Ba2Cd(BO3)2 in C2/m, No. 12; r²SCAN; rms displacement at 298 K (B, a) 0.081 Å; rms displacement at 298 K (B, b) 0.078 Å; rms displacement at 298 K (B, c) 0.089 Å; rms displacement at 298 K (O, a) 0.093 Å; rms displacement at 298 K (O, b) 0.088 Å; rms displacement at 298 K (O, c) 0.123 Å